Computed values

tetragonal (P42/nmc) ZrO2 with Y on 6.25% of the cation sites and Nb on 6.25% of the cation sites, clamped to the polar phase's (001) plane at -2% biaxial strain, in its own lowest orientation, one quasi-random Zr28Y2Nb2O64 cell by r²SCAN (remark: the same calculation in r2SCAN+rVV10 missed its lab check) -> mean static relative permittivity at constant strain 44.9, mechanically clamped static dielectric constant in the film's thickness direction, with the fourfold axis in that direction 19.9, smallest principal static relative permittivity, strain-clamped 19.9, intermediate principal value of the clamped static dielectric tensor 53.1, largest principal static dielectric constant at fixed strain 61.6
first intermediate in the aqueous cleavage of the Si-O bond of Si(OH)F2-OH by H3PO4, 3 further explicit waters, etchant at 1 mol/L, associative path; at this point: adduct by ωB97M-V/SMD//B3LYP-D4 -> Si-O Wiberg bond order (bond to the leaving group) 0.69, q_IAO(central Si) 1.98 e, leaving O atom charge (IAO) -0.88 e